We ran r²SCAN+rVV10 shifted to the HSE06 gap on rhombohedral Na2HgGeBr6 [#146] and found that its real part of the refractive index at 589 nm with the electric field perpendicular to c is 2.13 and its nc(589 nm) is 1.94.
When trigonal PbLa2Br2 [#164] is calculated with r²SCAN+rVV10 shifted to the HSE06 gap, the real part of the refractive index at 589 nm with the electric field perpendicular to c is 2.20 and the nc(589 nm) is 3.72.
When monoclinic C6H4Br2 [#14] is calculated with r²SCAN+rVV10 shifted to the HSE06 gap, the n (λ = 589 nm, E at 11° to a) is 1.69, the refractive index nb at 589 nm is 1.94 and the refractive index at 589 nm at 20° to the c axis is 2.06.
We ran r²SCAN shifted to the HSE06 gap on monoclinic Na4InSbO6 [#5] and found that its index of refraction at 589 nm for light polarized perpendicular to the ab-plane is 1.76, its refractive index nb at 589 nm is 1.81 and its a-axis refractive index at 589 nm is 1.81.
When orthorhombic AgCuVO4 [#62] is calculated with r²SCAN shifted to the HSE06 gap, the a-axis refractive index at 589 nm is 2.27, the refractive index nb at 589 nm is 2.48 and the nc(589 nm) is 2.39.
We ran r²SCAN+rVV10 shifted to the HSE06 gap on K2PbI4 [Cmmm] and found that its a-axis refractive index at 589 nm is 2.02, its refractive index nb at 589 nm is 2.04 and its nc(589 nm) is 2.09.
We ran r²SCAN shifted to the HSE06 gap + SOC on rhombohedral Tl3SbS3 [#160] and found that its real part of the refractive index at 589 nm with the electric field perpendicular to c is 3.76 and its nc(589 nm) is 3.58.
When monoclinic AuBrF2 [#12] is calculated with r²SCAN+rVV10 shifted to the HSE06 gap, the n (λ = 589 nm, E at 35° to a) is 1.66, the refractive index at 589 nm at 49° to the c axis is 2.43 and the refractive index nb at 589 nm is 2.51.
When triclinic C20H30N2O6P2 [#2] is calculated with r²SCAN+rVV10 shifted to the HSE06 gap, the RI at 589 nm (vibration direction 38° from b) is 1.54, the n (λ = 589 nm, E at 23° to a) is 1.74 and the refractive index at 589 nm at 52° to the c axis is 1.82.
We ran r²SCAN+U shifted to the HSE06 gap on triclinic Sr3YCr2O8 [#1] and found that its RI at 589 nm (vibration direction 45° from b) is 2.09, its 589 nm index of refraction with vibration direction nearly normal to (001) is 2.25 and its RI at 589 nm (vibration direction 46° from b) is 4.37.
We ran r²SCAN+U shifted to the HSE06 gap on monoclinic Be2FeF6 [#15] and found that its refractive index nb at 589 nm is 1.40, its refractive index at 589 nm at 34° to the c axis is 1.40 and its n (λ = 589 nm, E at 15° to a) is 1.41.
We ran r²SCAN shifted to the HSE06 gap on GdHoCu2O4 [P-3m1] and found that its real part of the refractive index at 589 nm with the electric field perpendicular to c is 2.23 and its nc(589 nm) is 2.05.
When orthorhombic Bi2SiO5 [#36] is calculated with r²SCAN shifted to the HSE06 gap, the a-axis refractive index at 589 nm is 2.12, the refractive index nb at 589 nm is 2.18 and the nc(589 nm) is 2.19.
We ran r²SCAN+U shifted to the HSE06 gap on trigonal NaTlUF6 [#163] and found that its real part of the refractive index at 589 nm with the electric field perpendicular to c is 1.54 and its nc(589 nm) is 1.52.
We ran r²SCAN+rVV10 shifted to the HSE06 gap on triclinic C30H22Cl6N6Pd [#2] and found that its n (λ = 589 nm, E at 13° to a) is 1.78, its RI at 589 nm (vibration direction 35° from b) is 2.09 and its 589 nm index of refraction with vibration direction nearly normal to (001) is 2.83.
We ran r²SCAN shifted to the HSE06 gap on trigonal SrSn(AsO4)2 [#147] and found that its real part of the refractive index at 589 nm with the electric field perpendicular to c is 1.78 and its nc(589 nm) is 1.80.
We ran r²SCAN+U shifted to the HSE06 gap on orthorhombic MnGa2TeO8 [#65] and found that its a-axis refractive index at 589 nm is 2.31, its refractive index nb at 589 nm is 2.09 and its nc(589 nm) is 2.31.
We ran r²SCAN shifted to the HSE06 gap on BiScS3 [R3c] and found that its real part of the refractive index at 589 nm with the electric field perpendicular to c is 3.39 and its nc(589 nm) is 3.23.
We ran r²SCAN shifted to the HSE06 gap + SOC on trigonal Ba2Cd2O2TeS [#156] and found that its real part of the refractive index at 589 nm with the electric field perpendicular to c is 2.44 and its nc(589 nm) is 2.27.
When monoclinic BaSrPuN3 [#15] is calculated with r²SCAN shifted to the HSE06 gap, the 589 nm index of refraction with vibration direction nearly normal to (001) is 2.54, the n (λ = 589 nm, E at 8° to a) is 2.63 and the refractive index nb at 589 nm is 2.77.
We ran r²SCAN shifted to the HSE06 gap on arsenopyrite-type FeAsTe and found that its refractive index nb at 589 nm is 4.95, its refractive index at 589 nm at 35° to the c axis is 5.01 and its n (λ = 589 nm, E at 11° to a) is 5.24.
When Fe3(PO4)2(OH)2 (P21/c) is measured, the refractive index is 1.81 (barbosalite, at 589 nm, mean index, natural mineral, minor Mn). We ran r²SCAN+U shifted to the HSE06 gap on barbosalite (Fe3(PO4)2(OH)2) and found that its refractive index nb at 589 nm is 1.49, its a-axis refractive index at 589 nm is 1.56 and its index of refraction at 589 nm for light polarized perpendicular to the ab-plane is 1.92.
We ran r²SCAN shifted to the HSE06 gap on monoclinic Cs3PuO4(OH)2·3H2O [#15] and found that its n (λ = 589 nm, E at 6° to a) is 1.65, its refractive index nb at 589 nm is 1.76 and its 589 nm index of refraction with vibration direction nearly normal to (001) is 1.81.
We ran r²SCAN+U+rVV10 shifted to the HSE06 gap on orthorhombic LiMnIn2Br5 [#36] and found that its a-axis refractive index at 589 nm is 2.40, its refractive index nb at 589 nm is 2.32 and its nc(589 nm) is 2.30.
When rhombohedral KLi6TaO6 [#166] is calculated with r²SCAN shifted to the HSE06 gap, the real part of the refractive index at 589 nm with the electric field perpendicular to c is 1.82 and the nc(589 nm) is 1.78.
When monoclinic Cs2Zn2CrTe4 [#12] is calculated with r²SCAN+rVV10 shifted to the HSE06 gap, the 589 nm index of refraction with vibration direction nearly normal to (001) is 2.48, the n (λ = 589 nm, E at 7° to a) is 2.65 and the refractive index nb at 589 nm is 2.66.
When Li2MoO4 [R-3] is calculated with r²SCAN shifted to the HSE06 gap, the real part of the refractive index at 589 nm with the electric field perpendicular to c is 1.85 and the nc(589 nm) is 1.86.
When monoclinic P4ON6 [#7] is calculated with r²SCAN shifted to the HSE06 gap, the refractive index at 589 nm at 51° to the c axis is 1.81, the refractive index nb at 589 nm is 1.83 and the n (λ = 589 nm, E at 33° to a) is 1.90.
We ran r²SCAN+rVV10 shifted to the HSE06 gap on monoclinic Cs2AcBiS4 [#10] and found that its index of refraction at 589 nm for light polarized perpendicular to the ab-plane is 2.45, its a-axis refractive index at 589 nm is 2.59 and its refractive index nb at 589 nm is 2.67.
When orthorhombic AlAsS4 [#16] is calculated with r²SCAN+rVV10 shifted to the HSE06 gap, the a-axis refractive index at 589 nm is 2.30, the refractive index nb at 589 nm is 2.28 and the nc(589 nm) is 2.18.
We ran r²SCAN+rVV10 shifted to the HSE06 gap on tetragonal AgHg2GaTe4 [#121] and found that its real part of the refractive index at 589 nm with the electric field perpendicular to c is 3.97 and its nc(589 nm) is 3.94.
We ran r²SCAN+rVV10 shifted to the HSE06 gap on monoclinic C12H8Ca2O6 [#14] and found that its refractive index nb at 589 nm is 1.68, its index of refraction at 589 nm for light polarized perpendicular to the ab-plane is 1.90 and its a-axis refractive index at 589 nm is 2.26.